At the PBEsol level, BaMn2As2 in I4/mmm (remark: doubtful) shows a DOS within ~0.2 eV of E<sub>F</sub> of 0.205 states/eV per atom.
According to RPBE, InRh<sub>2</sub>La<sub>2</sub> in No. 127 has a DOS within ~0.2 eV of E<sub>F</sub> of 0.639 states/eV per atom.